Computed values

VNb (Cmmm) (under biaxial strain of +2.4% in the (010) plane) was studied in DFT-PBEsol, where its density of states N(E) averaged over approximately EF ± 0.2 eV equals 1.691 states/eV per atom, its average Fermi velocity equals 3.902 10⁵ m/s and its ⟨σ∥⟩ (tension positive) equals 3.962 GPa.
Within rev-vdW-DF2, Zr2Pb2Se3Te3 (Amm2) is found to have a density of states N(E) averaged over approximately EF ± 0.2 eV of 0.225 states/eV per atom.